DFT results

| crystal | system | functional | remark | electron-impact ionization rate coefficient (Maxwellian electrons, kT = 2 eV) [m³/s] | electron-impact ionization rate coefficient (Maxwellian electrons, kT = 3 eV) [m³/s] | electron-impact ionization rate coefficient (Maxwellian electrons, kT = 5 eV) [m³/s] | electron-impact ionization rate coefficient (Maxwellian electrons, kT = 10 eV) [m³/s] |
|---|---|---|---|---|---|---|---|
| gaseous B(vinyl)2 | name: divinylboron | binary-encounter-Bethe (BEB) theory on Hartree-Fock orbitals with an ωB97M-V threshold | not checked against measurements | 1e-15 | 4.8e-15 | 2.1e-14 | 9.1e-14 |